Simulation summary

Crystal	Symmetry	Case	experiment	Functional	Formation energy [eV/atom]
PtSiO4	I41/a	-	-	DFT-r2SCAN	-1.72
Cs2Sb4Te9Zn2	C2/m	-	-	HSEsol	-0.43
Cr7Ge	P4/nmm	-	-	DFT-r2SCAN	0.01
Sc2Ta3Ir5	Pmma	-	-	DFT-r2SCAN	-0.80
MgO6VZn4	C2/m	-	-	r²SCAN+U	-1.92
Ga2MoO5	C2/m	-	-	DFT-r2SCAN	-2.04
BPd	P-1	-	-	DFT-r2SCAN	-0.10
Al2WO5	P21/c	-	-	DFT-r2SCAN	-2.81
Nb2O3V	P4/mmm	-	-	DFT-r2SCAN	-2.19
In2TeSe	P-6m2	-	-	r²SCAN+rVV10	-0.53
BiNi2	C2/m	-	-	r²SCAN+rVV10	0.04
Fe2PdRu	Fm-3m	-	-	DFT-r2SCAN	-0.03
NScZn	I4/mmm	-	-	DFT-r2SCAN	-1.17
F2SeW	P4212	NM calculation	-	r²SCAN+U+rVV10	-1.13
CaRuO5	P1	-	-	DFT-r2SCAN	-1.48
MgSb2Sn2	P-3m1	NM calculation	-	r²SCAN+rVV10	-0.08
N6TaTi2V	P4mm	NM calculation	-	DFT-r2SCAN	-1.26
V2O5 (vanadia)	C2/c	-	V2O5 (Pmmn): formation enthalpy = -373 kcal/mol (298 K)	DFT-r2SCAN	-2.44
Mo3Mn6InSi2	Immm	-	-	DFT-r2SCAN	-0.01
BiInNb3	P4/nmm	-	-	r²SCAN+rVV10	-0.07
AsMg3P2Y	R-3m	-	-	r²SCAN+rVV10	-1.06
BaFe2O6Ti	Cm	-	-	r²SCAN+U	-2.53
Al3Cu8HfTi4	Pm-3m	-	-	DFT-PBEsol	-0.22
In4WO5	P21/c	-	-	DFT-r2SCAN	-1.48